Relaxed structures from a DFT study of interstitial N near the interface of HfO2/SiO2 on Si(001) (model 2)

They can include metastable forms and reference structures, such as a clean host or a free molecule. Learned potentials proposed many of the starting structures, and made any amorphous part.

A periodic cell (H4Hf33NO130Si122, net moment 1 μB), relaxed in HSE06:
290
Lattice="10.8885 0 0 0 10.8885 0 -0.2638 -0.329 39.0348" pbc="T T T"
O 7.943 7.947 0.231
O 2.715 8.052 0.298
O 2.659 2.545 0.377
Si 1.631 6.875 0.631
Si 9.005 9.143 0.582
Si 7.332 1.592 0.662
Si 8.948 3.405 0.748
Si 6.827 6.848 0.704
Si 1.564 1.399 0.754
Si 3.74 3.682 0.811
Si 3.828 9.165 0.765
Si 10.758 7.999 1.764
Si 5.45 2.495 1.879
Si 8.011 5.207 1.936
Si 10.757 2.506 1.973
Si 2.611 5.285 2.081
Si 5.354 8.006 2.099
Si 2.657 10.704 2.061
Si 8.08 10.73 2.062
Si 9.447 6.61 3.22
Si 4.079 1.179 3.331
Si 6.679 3.889 3.344
Si 1.203 9.315 3.281
Si 9.507 1.122 3.403
Si 1.195 3.917 3.353
Si 4.01 6.602 3.419
Si 6.684 9.407 3.416
Si 2.65 2.551 4.645
Si 8.099 7.977 4.642
Si 8.086 2.526 4.672
Si 5.351 5.226 4.744
Si 10.751 5.287 4.691
Si 2.59 7.984 4.672
Si 10.828 10.653 4.742
Si 5.335 10.729 4.777
Si 1.314 1.169 6.028
Si 9.416 3.901 6.047
Si 1.252 6.624 6.044
Si 6.735 6.619 6.029
Si 6.731 1.198 6.073
Si 3.973 3.887 6.079
Si 3.948 9.336 6.061
Si 9.434 9.313 6.067
Si 5.369 2.548 7.427
Si 10.817 2.531 7.367
Si 2.613 5.271 7.409
Si 8.068 5.264 7.408
Si 5.342 7.966 7.381
Si 10.799 7.966 7.422
Si 2.624 10.705 7.428
Si 8.072 10.699 7.409
Si 9.448 1.185 8.742
Si 6.704 9.32 8.745
Si 4.009 1.17 8.755
Si 1.263 3.897 8.752
Si 6.721 3.923 8.792
Si 3.983 6.626 8.774
Si 9.431 6.609 8.768
Si 1.258 9.338 8.781
Si 2.655 2.549 10.083
Si 8.132 2.574 10.123
Si 10.775 5.24 10.113
Si 5.345 5.274 10.141
Si 8.068 7.969 10.115
Si 5.355 10.683 10.095
Si 10.75 10.677 10.111
Si 2.631 7.995 10.15
Si 1.259 1.175 11.366
Si 6.757 1.16 11.385
Si 4.006 3.885 11.486
Si 1.221 6.609 11.457
Si 6.723 6.626 11.5
Si 9.39 9.325 11.511
Si 4.014 9.362 11.507
Si 9.467 3.929 11.563
Si 0.017 2.51 12.81
Si 5.439 2.484 12.758
Si 2.595 5.26 12.787
Si 8.028 10.733 12.837
Si 2.581 10.762 12.757
Si 8.043 5.283 12.924
Si 10.734 7.932 12.856
Si 5.415 8.024 12.868
Si 3.964 1.24 14.084
Si 9.486 1.175 14.113
Si 3.997 6.613 14.089
Si 1.256 9.35 14.087
Si 1.366 3.843 14.232
Si 6.722 3.8 14.234
Si 6.658 9.472 14.316
Si 9.338 6.681 14.355
Si 4.95 4.881 15.306
Si 3.383 3.103 15.417
Si 10.534 4.925 15.382
Si 2.801 8.16 15.359
Si 10.647 10.528 15.429
Si 8.374 2.654 15.537
Si 4.868 10.532 15.535
Si 8.276 8.455 15.688
O 9.416 3.856 15.897
O 3.865 9.286 15.889
O 9.528 9.458 15.996
H 0.407 0.272 16.61
O 2.078 7.457 16.633
H 5.252 5.231 16.723
O 0.431 5.34 16.725
O 8.05 1.889 16.938
O 5.045 0.39 16.982
O 3.788 2.696 16.985
O 7.561 8.322 17.174
Si 1.181 6.478 17.528
Si 4.643 1.674 17.901
O 0.021 7.363 18.212
Si 7.607 1.456 18.437
O 2.128 5.64 18.546
O 7.573 10.708 18.502
O 6.081 2.057 18.586
Si 7.574 9.098 18.605
O 3.591 1.486 19.148
O 3.89 7.437 19.088
O 8.884 8.599 19.425
O 4.152 9.961 19.412
O 8.643 2.03 19.547
O 6.318 8.539 19.497
Si 10.34 7.904 19.607
Si 3.064 6.196 19.722
Si 4.749 8.547 19.886
Si 3.628 0.33 20.246
O 4.165 5.175 20.272
O 0.563 8.785 20.308
O 10.464 3.806 20.574
O 9.958 6.601 20.56
Si 9.645 2.401 20.805
O 6.771 5.82 20.77
O 2.012 6.582 20.921
O 2.217 -0.112 20.959
O 10.73 1.158 20.992
Si 5.415 5.128 21.294
O 4.254 8.374 21.437
O 4.574 0.679 21.493
O 5.584 3.58 21.674
Hf 8.257 6.718 21.696
Hf 1.941 8.521 21.74
O 6.98 10.469 21.732
Hf 0.239 5.251 21.825
Si 1.006 0.554 21.926
O 8.781 2.448 22.183
O 9.098 8.647 22.251
Si 5.69 0.222 22.524
O 6.825 7.961 22.662
Si 7.697 9.364 22.687
O 0.666 10.033 22.705
O 9.201 5.457 22.799
O 5.085 5.763 22.809
O 1.653 1.595 22.928
O 0.568 7.383 22.991
O -0.002 3.729 23.073
O 2.024 5.044 23.14
O 6.083 1.495 23.457
O 2.923 8.2 23.534
Hf 5.424 3.539 23.61
Hf 4.922 7.728 23.642
O 5.399 9.989 23.689
Hf 9.125 3.329 23.925
Hf 1.622 3.205 24.122
Hf 10.359 8.882 24.057
O 8.139 10.07 24.072
O 3.688 2.824 24.292
O 7.217 3.992 24.267
Hf 1.953 6.58 24.481
O 8.949 7.751 25.025
Hf 6.706 0.394 25.228
O -0.123 2.424 25.217
O 3.818 6.565 25.187
O 8.28 1.866 25.276
O 6.143 7.532 25.315
O 0.65 5.245 25.378
O 0.068 10.265 25.443
O 0.647 7.841 25.622
O 5.232 4.386 25.829
O 9.102 4.495 25.916
O 5.843 1.972 26.112
O 2.055 3.343 26.135
Hf 9.974 6.356 26.157
Hf 9.817 0.846 26.314
Hf 3.942 2.751 26.384
Hf 7.18 3.614 26.388
Hf 7.497 8.564 26.491
O 5.729 10.059 26.464
O 8.227 10.487 26.549
Hf 5.168 6.3 26.768
Hf 0.229 3.713 27.021
O 3.093 8.816 27.234
Hf 1.186 9.425 27.173
O 3.377 0.988 27.265
O 6.836 5.236 27.53
O 8.949 7.537 27.531
O 9.749 2.332 27.704
O 0.072 0.06 27.906
O -0.187 5.534 27.883
O 6.251 7.787 27.875
Hf 4.495 10.129 28.141
O 7.246 2.803 28.291
O 3.919 3.535 28.263
O 3.814 6.231 28.253
O 1.125 2.694 28.512
O 0.72 7.989 28.462
Hf 2.93 1.952 29.145
O 6.484 10.124 29.093
O 2.306 9.996 29.226
Hf 9.924 7.095 29.339
Hf 2.699 7.761 29.29
O 4.603 0.831 29.46
Hf 10.553 1.394 29.482
Hf 7.177 4.488 29.523
Hf 6.614 1.276 29.557
O 8.638 0.796 29.677
O 4.456 8.634 29.668
O 8.899 5.394 29.776
Hf 6.391 8.142 29.928
Hf 4.143 4.844 29.961
O 5.968 6.048 29.965
O 5.636 3.212 30.232
O 8.543 8.413 30.151
O 1.613 1.249 30.518
O 2.782 6.127 30.563
O 2.836 3.41 30.662
O 10.514 10.514 30.825
O -0.143 6.348 31.015
O 10.582 2.808 31.086
O 1.687 8.225 31.071
Hf 1.616 10.193 31.208
Hf 8.522 10.341 31.267
O 7.828 3.78 31.384
O 6.975 1.127 31.488
Hf 9.731 4.634 31.588
O 6.749 9.28 31.727
Hf 1.548 2.726 32.063
O 4.951 4.795 32.084
O 3.322 10.151 32.233
Hf 6.084 2.894 32.291
Hf 1.56 6.518 32.264
O 0.881 4.551 32.525
O 5.505 7.378 32.509
O 3.932 2.264 32.661
O 1.16 0.736 32.943
N 4.795 1.35 33.093
Si 4.771 6.033 33.121
Si 6.245 8.671 33.152
O 8.877 10.365 33.243
O 9.054 5.31 33.297
O 3.227 6.339 33.353
Si 4.084 -0.201 33.51
O 0.581 7.558 33.623
O 5.25 9.675 33.953
O 7.493 8.394 34.142
O 6.485 3.355 34.153
Si 1.608 0.891 34.485
O 1.602 2.575 34.484
O 5.619 5.807 34.47
Si 8.595 9.532 34.603
O 3.049 0.194 34.709
Si 9.252 5.115 34.871
O 10.197 3.792 35.068
Si 0.038 7.615 35.12
Si 6.374 4.569 35.185
O 9.949 8.902 35.237
O 10.014 6.351 35.546
Si 0.801 3.537 35.599
O 0.642 0.401 35.666
O 7.865 4.952 35.672
O 1.635 4.873 35.82
O 7.917 10.37 35.836
O 1.324 7.515 36.139
O 5.465 4.281 36.485
Si 1.919 6.149 36.793
O 0.703 2.645 36.941
O 3.533 6.171 36.993
Si 0.182 1.113 37.056
O 9.475 1.07 37.185
Si 8.318 -0.058 37.33
Si 4.677 5.167 37.572
O 7.078 0.624 38.147
O 1.128 5.87 38.194
O 8.958 9.604 38.198
O 0.837 0.423 38.353
H 9.052 3.479 38.402
O 5.754 6.023 38.418
O 3.953 4.067 38.483
H 4.189 9.425 38.587

A periodic cell (H4Hf33NO130Si122, net moment 1 μB), relaxed in HSE06:
290
Lattice="10.8885 0 0 0 10.8885 0 -0.2638 -0.329 39.0348" pbc="T T T"
O 7.929 7.927 0.238
O 2.71 8.038 0.308
O 2.651 2.524 0.398
Si 1.622 6.865 0.64
Si 8.992 9.123 0.587
Si 7.33 1.581 0.67
Si 6.809 6.831 0.712
Si 1.557 1.376 0.775
Si 8.944 3.391 0.756
Si 3.726 3.665 0.829
Si 3.82 9.153 0.776
Si 10.748 7.987 1.772
Si 5.444 2.481 1.885
Si 8.002 5.192 1.939
Si 10.749 2.49 1.984
Si 2.598 5.273 2.091
Si 5.345 7.993 2.109
Si 2.652 10.687 2.08
Si 8.072 10.714 2.067
Si 9.437 6.596 3.225
Si 4.075 1.166 3.342
Si 1.194 9.299 3.292
Si 9.498 1.106 3.41
Si 1.185 3.903 3.363
Si 6.672 3.875 3.35
Si 4 6.588 3.428
Si 6.677 9.394 3.423
Si 8.093 7.964 4.648
Si 2.644 2.54 4.652
Si 8.079 2.513 4.679
Si 5.344 5.213 4.75
Si 10.742 5.275 4.698
Si 2.582 7.97 4.682
Si 10.821 10.64 4.75
Si 5.33 10.716 4.786
Si 1.308 1.157 6.034
Si 6.728 6.607 6.035
Si 6.725 1.186 6.081
Si 3.967 3.875 6.086
Si 9.409 3.889 6.053
Si 1.244 6.61 6.051
Si 3.941 9.323 6.067
Si 9.427 9.3 6.074
Si 5.363 2.537 7.433
Si 10.812 2.521 7.372
Si 2.607 5.259 7.414
Si 8.061 5.252 7.413
Si 5.336 7.955 7.386
Si 10.793 7.954 7.428
Si 2.618 10.694 7.433
Si 8.067 10.688 7.415
Si 9.443 1.174 8.747
Si 6.698 9.309 8.75
Si 4.004 1.159 8.76
Si 1.257 3.885 8.757
Si 6.716 3.912 8.797
Si 3.977 6.615 8.779
Si 9.425 6.598 8.772
Si 1.253 9.327 8.786
Si 2.651 2.539 10.087
Si 8.128 2.564 10.127
Si 10.77 5.23 10.116
Si 5.339 5.265 10.145
Si 8.063 7.959 10.119
Si 5.351 10.673 10.098
Si 10.745 10.668 10.115
Si 2.627 7.985 10.154
Si 1.254 1.166 11.369
Si 6.753 1.15 11.388
Si 4.002 3.876 11.489
Si 1.217 6.599 11.46
Si 6.719 6.617 11.502
Si 9.386 9.315 11.513
Si 4.009 9.353 11.51
Si 9.463 3.92 11.566
Si 0.014 2.501 12.812
Si 5.436 2.475 12.759
Si 2.592 5.251 12.789
Si 8.025 10.724 12.839
Si 2.577 10.753 12.759
Si 8.039 5.274 12.926
Si 10.732 7.924 12.858
Si 5.413 8.016 12.869
Si 3.961 1.232 14.084
Si 9.483 1.166 14.114
Si 3.995 6.607 14.089
Si 1.252 9.342 14.089
Si 1.362 3.835 14.234
Si 6.718 3.792 14.235
Si 6.655 9.463 14.317
Si 9.334 6.673 14.355
Si 4.948 4.875 15.306
Si 3.382 3.098 15.414
Si 10.53 4.918 15.382
Si 2.8 8.154 15.359
Si 10.644 10.521 15.431
Si 8.372 2.647 15.536
Si 4.867 10.524 15.534
Si 8.274 8.447 15.688
O 9.412 3.849 15.897
O 3.864 9.279 15.891
O 9.526 9.449 15.997
H 0.404 0.264 16.612
O 2.077 7.449 16.632
H 5.249 5.225 16.723
O 0.426 5.332 16.725
O 8.05 1.882 16.938
O 5.049 0.384 16.98
O 3.794 2.693 16.981
O 7.562 8.313 17.175
Si 1.18 6.469 17.525
Si 4.647 1.669 17.896
O 0.022 7.357 18.209
Si 7.609 1.449 18.436
O 2.129 5.63 18.54
O 7.579 10.701 18.501
O 6.083 2.048 18.588
Si 7.575 9.091 18.604
O 3.59 1.483 19.14
O 3.894 7.428 19.071
O 8.881 8.587 19.429
O 4.142 9.954 19.397
O 8.646 2.022 19.545
O 6.316 8.539 19.493
Si 10.343 7.901 19.604
Si 3.069 6.188 19.711
Si 4.746 8.542 19.87
Si 3.63 0.326 20.235
O 4.174 5.171 20.261
O 0.563 8.787 20.301
O 10.465 3.801 20.568
O 9.967 6.599 20.56
Si 9.649 2.396 20.802
O 6.782 5.812 20.767
O 2.018 6.58 20.909
O 2.223 -0.113 20.957
O 10.737 1.156 20.994
Si 5.422 5.123 21.286
O 4.248 8.37 21.421
O 4.588 0.675 21.471
O 5.588 3.575 21.668
Hf 8.265 6.717 21.691
Hf 1.949 8.518 21.725
O 6.996 10.475 21.742
Hf 0.245 5.244 21.818
Si 1.015 0.554 21.926
O 8.784 2.442 22.18
O 9.103 8.655 22.262
Si 5.689 0.218 22.517
O 6.823 7.956 22.639
Si 7.694 9.356 22.693
O 0.676 10.031 22.703
O 9.207 5.452 22.793
O 5.087 5.759 22.799
O 1.663 1.593 22.931
O 0.576 7.378 22.979
O 0.003 3.72 23.065
O 2.028 5.04 23.128
O 6.072 1.491 23.455
O 2.922 8.198 23.521
Hf 5.425 3.543 23.604
Hf 4.923 7.734 23.624
O 5.379 9.979 23.668
Hf 9.129 3.329 23.919
Hf 10.387 8.875 24.05
Hf 1.624 3.207 24.122
O 8.095 10.034 24.106
O 3.69 2.842 24.294
O 7.219 3.992 24.261
Hf 1.961 6.578 24.47
O 8.963 7.733 24.99
Hf 6.699 0.406 25.229
O -0.122 2.423 25.216
O 3.822 6.571 25.181
O 8.28 1.87 25.273
O 6.148 7.536 25.285
O 0.655 5.238 25.358
O 0.067 10.262 25.448
O 0.66 7.837 25.61
O 5.242 4.402 25.831
O 9.108 4.494 25.909
O 5.84 1.988 26.103
O 2.055 3.348 26.137
Hf 9.987 6.355 26.135
Hf 9.818 0.848 26.32
Hf 3.944 2.77 26.389
Hf 7.184 3.614 26.38
Hf 7.529 8.574 26.431
O 5.724 10.069 26.451
O 8.227 10.5 26.556
Hf 5.179 6.317 26.751
Hf 0.224 3.715 27.014
O 3.108 8.838 27.227
Hf 1.202 9.449 27.188
O 3.376 1.006 27.257
O 6.859 5.252 27.517
O 8.979 7.565 27.495
O 9.738 2.341 27.706
O 6.295 7.8 27.831
O 0.068 0.075 27.912
O -0.178 5.545 27.866
Hf 4.495 10.168 28.127
O 7.227 2.811 28.29
O 3.932 3.549 28.268
O 3.842 6.247 28.255
O 1.116 2.707 28.509
O 0.753 7.996 28.463
O 6.488 10.169 29.085
Hf 2.913 1.972 29.15
O 2.307 10.021 29.212
Hf 9.945 7.118 29.309
Hf 2.728 7.783 29.297
O 4.6 0.869 29.455
Hf 10.542 1.422 29.498
Hf 7.2 4.527 29.484
Hf 6.597 1.308 29.594
O 4.485 8.66 29.639
O 8.619 0.846 29.738
O 8.915 5.43 29.761
Hf 6.427 8.171 29.859
Hf 4.158 4.852 29.964
O 5.995 6.079 29.974
O 8.573 8.445 30.103
O 5.669 3.261 30.253
O 1.603 1.273 30.531
O 2.853 3.421 30.647
O 2.817 6.149 30.576
O 10.51 10.513 30.799
O -0.117 6.394 30.996
O 10.569 2.839 31.064
O 1.744 8.253 31.089
Hf 1.614 10.219 31.221
O 7.896 3.793 31.339
Hf 8.539 10.33 31.262
O 6.921 1.155 31.554
Hf 9.781 4.674 31.576
O 6.778 9.218 31.689
Hf 1.56 2.738 32.095
O 5.001 4.802 32.123
O 3.368 10.256 32.15
Hf 6.246 2.999 32.282
Hf 1.575 6.538 32.267
O 0.871 4.579 32.51
O 5.387 7.444 32.634
O 1.093 0.683 32.95
N 4.571 1.643 32.917
O 3.453 2.332 32.943
Si 6.217 8.734 33.142
Si 4.75 6.031 33.176
O 8.858 10.359 33.237
O 9.042 5.273 33.297
Si 4.116 -0.019 33.403
O 3.191 6.252 33.393
O 0.584 7.583 33.615
O 5.341 9.918 33.833
O 6.521 3.331 34.195
O 7.444 8.419 34.153
Si 1.601 0.884 34.47
O 1.455 2.558 34.495
O 5.596 5.776 34.516
O 3.087 0.259 34.643
Si 8.57 9.535 34.605
Si 9.222 5.122 34.882
O 10.124 3.79 35.145
Si 0.03 7.625 35.11
Si 6.364 4.55 35.227
O 9.93 8.906 35.228
O 9.997 6.366 35.52
Si 0.733 3.515 35.642
O 0.713 0.348 35.701
O 7.839 4.993 35.696
O 1.584 4.846 35.842
O 7.902 10.371 35.84
O 1.309 7.5 36.135
O 5.456 4.242 36.521
Si 1.893 6.13 36.794
O 0.686 2.611 36.978
O 3.509 6.139 36.985
Si 0.206 1.065 37.069
O 9.496 1.025 37.18
Si 8.319 -0.075 37.335
Si 4.652 5.147 37.585
O 7.086 0.62 38.153
O 1.107 5.868 38.202
O 8.942 9.576 38.199
O 0.841 0.383 38.382
H 9.05 3.456 38.407
O 5.725 6.014 38.428
O 3.923 4.056 38.5
H 4.18 9.417 38.6

A periodic cell (H4Hf33NO130Si122, charge -1), relaxed in HSE06:
290
Lattice="10.8885 0 0 0 10.8885 0 -0.2638 -0.329 39.0348" pbc="T T T"
O 7.959 7.97 0.235
O 2.737 8.091 0.312
O 2.675 2.579 0.38
Si 7.365 1.617 0.637
Si 1.651 6.911 0.619
Si 9.024 9.167 0.566
Si 1.577 1.431 0.737
Si 8.973 3.433 0.731
Si 6.834 6.874 0.689
Si 3.759 3.716 0.798
Si 3.851 9.204 0.761
Si 10.777 8.029 1.756
Si 5.474 2.522 1.855
Si 8.028 5.234 1.917
Si 10.776 2.537 1.965
Si 8.102 10.758 2.048
Si 2.628 5.317 2.071
Si 5.374 8.037 2.094
Si 2.673 10.742 2.052
Si 9.463 6.637 3.207
Si 4.101 1.213 3.317
Si 1.214 3.948 3.344
Si 6.699 3.914 3.328
Si 1.222 9.347 3.271
Si 9.526 1.151 3.392
Si 4.027 6.633 3.41
Si 6.706 9.439 3.406
Si 2.67 2.583 4.634
Si 8.119 8.006 4.632
Si 8.104 2.555 4.662
Si 5.371 5.253 4.73
Si 10.768 5.317 4.681
Si 2.608 8.014 4.664
Si 10.847 10.683 4.733
Si 5.354 10.76 4.765
Si 1.335 1.199 6.019
Si 9.434 3.93 6.038
Si 6.753 6.647 6.019
Si 1.269 6.653 6.035
Si 6.749 1.227 6.065
Si 3.993 3.917 6.07
Si 9.453 9.342 6.058
Si 3.967 9.366 6.051
Si 5.387 2.577 7.42
Si 10.836 2.56 7.358
Si 2.631 5.3 7.4
Si 8.086 5.293 7.4
Si 5.361 7.995 7.372
Si 10.816 7.994 7.415
Si 2.643 10.734 7.42
Si 8.091 10.727 7.4
Si 4.028 1.198 8.749
Si 9.467 1.213 8.734
Si 1.281 3.925 8.745
Si 6.722 9.348 8.738
Si 6.74 3.951 8.785
Si 9.448 6.638 8.762
Si 4.001 6.654 8.766
Si 1.277 9.366 8.773
Si 2.673 2.577 10.077
Si 8.15 2.602 10.116
Si 5.363 5.303 10.135
Si 10.793 5.269 10.106
Si 2.649 8.022 10.144
Si 8.084 7.997 10.111
Si 5.373 10.711 10.089
Si 10.767 10.704 10.103
Si 1.276 1.201 11.358
Si 6.775 1.188 11.379
Si 4.025 3.913 11.48
Si 1.24 6.636 11.452
Si 6.739 6.654 11.498
Si 4.031 9.389 11.502
Si 9.408 9.353 11.505
Si 9.485 3.957 11.557
Si 2.599 -0.1 12.751
Si 0.034 2.534 12.802
Si 5.458 2.512 12.754
Si 2.614 5.286 12.783
Si 8.045 10.761 12.833
Si 8.062 5.31 12.921
Si 5.429 8.049 12.868
Si 10.752 7.959 12.852
Si 9.502 1.204 14.11
Si 3.983 1.266 14.078
Si 4.009 6.639 14.092
Si 1.274 9.376 14.081
Si 6.741 3.827 14.232
Si 1.385 3.864 14.223
Si 6.675 9.498 14.311
Si 9.357 6.708 14.353
Si 4.967 4.905 15.304
Si 3.401 3.126 15.417
Si 10.559 4.952 15.377
Si 2.81 8.185 15.367
Si 10.664 10.555 15.423
Si 8.394 2.682 15.541
Si 4.885 10.558 15.533
Si 8.291 8.481 15.686
O 9.436 3.887 15.889
O 3.882 9.311 15.879
O 9.547 9.482 15.981
H 0.425 0.298 16.603
O 2.076 7.5 16.639
H 5.271 5.257 16.719
O 0.481 5.357 16.703
O 8.072 1.918 16.936
O 5.059 0.419 16.973
O 3.804 2.718 16.98
O 7.571 8.35 17.162
Si 1.203 6.493 17.539
Si 4.659 1.697 17.906
O 0.023 7.34 18.226
Si 7.627 1.48 18.441
O 7.582 -0.156 18.483
O 2.171 5.655 18.531
O 6.1 2.084 18.576
Si 7.59 9.121 18.603
O 3.609 1.509 19.147
O 3.91 7.459 19.069
O 8.915 8.635 19.392
O 4.167 9.989 19.389
O 8.661 2.05 19.545
O 6.33 8.56 19.48
Si 10.348 7.908 19.622
Si 3.095 6.217 19.722
Si 4.759 8.573 19.875
Si 3.637 0.345 20.245
O 4.206 5.207 20.266
O 0.584 8.789 20.295
O 10.473 3.832 20.566
O 9.949 6.614 20.576
Si 9.659 2.431 20.818
O 6.803 5.81 20.809
O 2.222 -0.088 20.942
O 2.033 6.594 20.908
O 10.739 1.181 20.998
Si 5.428 5.143 21.327
O 4.258 8.405 21.418
O 4.59 0.683 21.487
O 5.555 3.593 21.709
Hf 1.951 8.53 21.75
O 6.987 10.467 21.706
Hf 8.276 6.714 21.755
Si 1.018 0.572 21.928
Hf 0.262 5.258 21.85
O 8.781 2.482 22.181
O 9.121 8.649 22.224
Si 5.709 0.222 22.516
O 6.849 7.982 22.675
Si 7.733 9.381 22.668
O 0.681 10.045 22.695
O 9.244 5.461 22.848
O 5.09 5.805 22.817
O 1.673 1.604 22.93
O 0.588 7.395 22.98
O 0.021 3.706 23.053
O 2.036 5.054 23.133
O 6.11 1.493 23.443
O 2.943 8.216 23.533
Hf 5.425 3.502 23.652
Hf 4.944 7.735 23.663
O 5.425 9.996 23.687
Hf 9.148 3.346 23.944
O 8.199 10.123 24.021
Hf 1.64 3.218 24.136
Hf 10.379 8.91 24.083
O 3.686 2.788 24.309
O 7.226 3.994 24.267
Hf 1.964 6.598 24.488
O 8.957 7.776 25.001
Hf 6.733 0.386 25.221
O -0.102 2.439 25.223
O 3.83 6.57 25.181
O 8.295 1.875 25.273
O 0.656 5.248 25.348
O 6.162 7.512 25.317
O 0.109 10.291 25.456
O 0.658 7.852 25.605
O 5.228 4.35 25.84
O 9.11 4.512 25.906
O 5.851 1.954 26.092
O 2.077 3.376 26.143
Hf 9.983 6.372 26.13
Hf 9.829 0.859 26.322
Hf 3.921 2.666 26.432
Hf 7.188 3.608 26.393
O 5.754 10.03 26.448
Hf 7.469 8.555 26.521
O 8.243 10.474 26.517
Hf 5.165 6.254 26.773
Hf 0.256 3.733 27.04
O 3.309 0.877 27.158
Hf 1.26 9.528 27.229
O 3.11 8.716 27.297
O 6.849 5.228 27.522
O 8.945 7.535 27.498
O 9.745 2.377 27.687
O 0.066 0.107 27.906
O -0.139 5.586 27.86
O 6.209 7.757 27.883
Hf 4.526 10.055 28.149
O 3.799 6.097 28.221
O 7.244 2.793 28.284
O 3.882 3.368 28.315
O 1.137 2.693 28.515
O 0.747 8.088 28.498
O 6.454 10.045 29.112
O 2.363 10.266 29.144
Hf 2.83 1.71 29.161
Hf 2.719 7.602 29.236
O 4.662 0.837 29.316
Hf 9.913 7.133 29.309
O 8.617 0.682 29.539
Hf 6.634 1.253 29.533
Hf 10.479 1.432 29.499
Hf 7.17 4.475 29.537
O 8.886 5.427 29.727
O 4.403 8.56 29.673
Hf 4.097 4.632 29.994
O 5.895 5.963 29.967
Hf 6.349 8.066 29.964
O 8.486 8.367 30.105
O 5.689 3.131 30.264
O 1.434 1.246 30.547
O 2.682 5.949 30.479
O 2.934 3.148 30.758
O 10.48 10.445 30.791
O 10.4 2.854 31.016
O -0.193 6.485 31.016
O 1.853 8.224 31.032
Hf 1.614 10.2 31.223
Hf 8.508 10.302 31.221
O 7.123 1.116 31.447
O 7.821 3.847 31.396
Hf 9.697 4.716 31.569
O 6.742 9.235 31.691
O 3.404 10.441 32.012
Hf 1.428 2.712 32.1
O 4.929 4.657 32.123
Hf 1.554 6.522 32.218
Hf 6.17 2.822 32.332
O 0.772 4.607 32.414
O 5.549 7.295 32.451
O 1.104 0.569 32.938
O 4.99 1.385 32.996
Si 4.771 5.966 33.083
Si 6.206 8.647 33.111
O 8.834 10.339 33.21
Si 4.224 0.026 33.312
O 9.03 5.367 33.307
O 3.238 6.347 33.261
O 2.724 3.005 33.622
O 0.618 7.59 33.602
O 5.183 9.677 33.79
O 7.436 8.389 34.14
O 6.603 3.366 34.178
Si 1.678 0.829 34.432
N 1.592 2.577 34.4
O 5.58 5.78 34.46
O 3.163 0.235 34.556
Si 8.556 9.521 34.568
Si 9.238 5.175 34.877
O 10.158 3.849 35.122
Si 0.051 7.658 35.089
Si 6.397 4.586 35.181
O 9.931 8.923 35.199
O 10.035 6.4 35.539
Si 0.792 3.577 35.574
O 0.766 0.346 35.681
O 7.852 5.063 35.696
O 1.621 4.919 35.822
O 7.897 10.356 35.823
O 1.33 7.568 36.129
O 5.491 4.3 36.494
Si 1.92 6.195 36.768
O 0.695 2.655 36.912
Si 0.236 1.108 37.006
O 3.536 6.205 36.984
O 9.523 1.042 37.119
Si 8.348 -0.054 37.289
Si 4.683 5.199 37.546
O 7.127 0.649 38.132
O 1.14 5.923 38.187
O 8.977 9.616 38.186
O 0.851 0.449 38.353
H 9.088 3.498 38.386
O 5.748 6.064 38.413
O 3.962 4.111 38.481
H 4.214 9.462 38.585
